compound; symmetry; functional; remark; mixing enthalpy with respect to I4̄3d Sc₄C₃ and I4̄3d Sc₄Si₃ [meV atom⁻¹]
C₅Sc₈Si; I4̄; DFT-LDA; doubtful: it includes the strain energy of another functional's geometry; 130.6